Computed values

## wolframite-type magnesium molybdate (space group P2/c)
r²SCAN+D3 results
length of lattice vector a: 4.674 Å
b-axis length: 5.676 Å
cell length c: 4.872 Å
∠(a, c): 89.92 deg